DFT (r2SCAN) predicts that Pd4Au4Sn [I4/mmm] has an electronic density of states N(EF) with SO coupling of 0.38 per eV per atom.
hybrid DFT (HSE06) predicts that monoclinic Bi₂MgIrO₆ [P2₁/c] has a computed VBM–CBM gap of 1.01 eV.
DFT (r2SCAN) gives cubic HfPdAgAl [F-43m] a Drude plasma frequency of 4.32 eV, an RMS Fermi velocity of 5.91 ×10⁵ m/s and a λ × ρ0 of 15.8 ×10⁻¹⁶ Ω m².
DFT (r2SCAN) predicts that ScMgNiCu [F-43m] has an interband contribution to ε2 at 3 eV of 8.6 and an interband contribution to ε2 at 5 eV of 4.7.
r2SCAN+rVV10 gives the 121Sb Mössbauer spectrum of MgGeSb2 [I-42d] a Sb IS vs. InSb of 0.31 mm/s, an eQV_zz(Sb) of 15.49 mm/s, a Vzz(Sb) of -35.3 ×10²¹ V/m² and a quadrupole asymmetry parameter for antimony of 0.69.
DFT (r2SCAN) gives tetragonal YPtAl₅ [P4/mmm] an unscreened Drude plasma frequency ħω_p of 5.20 eV, a minimum unscreened ħω_p over polarizations of 3.71 eV, a lowest volume plasmon energy Ep of 16.17 eV, a total solar absorptance of an opaque surface of 43 %, a visible transmittance T_vis at a film thickness of 10 nm of 21 % and a hyperbolic window width of 0.00 eV.
r2SCAN+rVV10 predicts that tetragonal AgAl₃As₂Te₂ [P-4m2] has an incompressibility of 62 GPa.
DFT (r2SCAN) predicts that Gd2CuZnAs2O2 [P-4m2] has a mean atoms-in-molecules (AIM) basin volume for Gd of 15.8 Å3, a mean atoms-in-molecules (AIM) basin volume for Cu of 14.0 Å3, a mean atoms-in-molecules (AIM) basin volume for Zn of 13.3 Å3, a mean atoms-in-molecules (AIM) basin volume for As of 26.6 Å3 and a mean atoms-in-molecules (AIM) basin volume for O of 12.5 Å3.